Simulation summary

In4Al2PSb5 (space group P3m1) (-1.5% biaxial strain in the (0001) plane) was studied in PET-OMat-S (machine-learned potential) (remark: without LO-TO splitting), where its highest optical phonon frequency at Γ equals 313 1/cm. Cr3Si-type Ti₃Pt (-1% biaxial strain parallel to (111)) was studied in PET-OMAD-S (machine-learned potential) (remark: without LO-TO splitting), where its highest optical phonon frequency at Γ equals 314 1/cm. Within GGA-PBEsol, ordered Mg₀.₇₅Zn₀.₂₅S₀.₂₅Te₀.₇₅ (space group R3m) (in the unit cell of Cd₃ZnSTe₃) (remark: without LO-TO splitting) is found to have a highest optical phonon frequency at Γ of 342 1/cm. Al₄N₃Sb (space group Pmm2) was studied in r²SCAN (remark: without LO-TO splitting), where its highest optical phonon frequency at Γ equals 684 1/cm. InGa2Te2Se (space group Cm) was studied in r2SCAN+D3(BJ) (remark: without LO-TO splitting), where its highest optical phonon frequency at Γ equals 281 1/cm. CuHg2InTeS3 (space group P1) (on the lattice of CuHg2GaTeS3) was studied in GGA-PBEsol (remark: without LO-TO splitting), where its highest optical phonon frequency at Γ equals 334 1/cm. Ga₂B₂As₂PSb (space group P2) was studied in GGA-PBEsol (remark: without LO-TO splitting), where its highest optical phonon frequency at Γ equals 607 1/cm. Within HSE, half-Heusler TiPtGe (under uniaxial strain of +2% in the [001] direction) (remark: without LO-TO splitting) is found to have a highest optical phonon frequency at Γ of 252 1/cm. Rb₂TlI₃ (space group Immm) (+0.75% biaxial strain parallel to (001)) was studied in GGA-PBEsol (remark: without LO-TO splitting), where its highest optical phonon frequency at Γ equals 84 1/cm. LiHgBr₃ (space group C2/m) (under biaxial strain of +1% in the (001) plane, other dimensions fixed) was studied in r2SCAN+D3(BJ) (remark: without LO-TO splitting), where its highest optical phonon frequency at Γ equals 278 1/cm. MgPb₃S₄ (space group C2/m) was studied in SevenNet-l3i5 (machine-learned potential) (remark: without LO-TO splitting), where its highest optical phonon frequency at Γ equals 249 1/cm. Cd₃In₂GaP₃Se₃ (space group Cm) (under an applied pressure of 1 GPa) was studied in HSE (remark: without LO-TO splitting), where its highest optical phonon frequency at Γ equals 356 1/cm. ErMn₂Si₂ (space group I4/mmm) was studied in MACE-MPA-0 (machine-learned potential) (remark: without LO-TO splitting), where its highest optical phonon frequency at Γ equals 356 1/cm. CdAu₂F₈ (space group C2/m) was studied in rVV10 (remark: without LO-TO splitting), where its highest optical phonon frequency at Γ equals 558 1/cm. Within HSE, SrAg₅ (space group F4̄3m) (under an applied pressure of 1 GPa) (remark: without LO-TO splitting) is found to have a highest optical phonon frequency at Γ of 208 1/cm. Co₂NiSn₄ (space group R3̄m) (in the unit cell of Co₂AgSn₄) was studied in r²SCAN (remark: without LO-TO splitting), where its highest optical phonon frequency at Γ equals 183 1/cm. Within PET-OMat-S (machine-learned potential), Al2SbAs (space group P4/mmm) (-1.2% uniaxial strain along [110]) (remark: without LO-TO splitting) is found to have a highest optical phonon frequency at Γ of 269 1/cm. Within LDA, Zn₃Al (space group I4/mmm) (remark: without LO-TO splitting) is found to have a highest optical phonon frequency at Γ of 247 1/cm. Within MACE-MPA-0 (machine-learned potential), CaIrSn (space group P4/nmm) (remark: without LO-TO splitting) is found to have a highest optical phonon frequency at Γ of 164 1/cm. Within GGA-PBEsol, Ag₂Pd₃Zn (space group P4/mmm) (remark: without LO-TO splitting) is found to have a highest optical phonon frequency at Γ of 227 1/cm. Ta₃Pd₂ (space group I4/mmm) was studied in SevenNet-0 (machine-learned potential) (remark: without LO-TO splitting), where its highest optical phonon frequency at Γ equals 178 1/cm. K2HfH6 (space group P-62m) (+1% biaxial strain in the (0001) plane) was studied in r²SCAN (remark: without LO-TO splitting), where its highest optical phonon frequency at Γ equals 1407 1/cm. Within PET-MAD-S 1.6 (machine-learned potential), ordered Ag₂ZnIn₀.₅Ga₀.₅ (space group Cmmm) (uniaxial strain ∥ [001]: +1.5%, transverse dimensions constant) (remark: without LO-TO splitting) is found to have a highest optical phonon frequency at Γ of 165 1/cm. FeIr₂Al₃ (space group P4/mmm) was studied in BEEF-vdW (remark: without LO-TO splitting), where its highest optical phonon frequency at Γ equals 411 1/cm.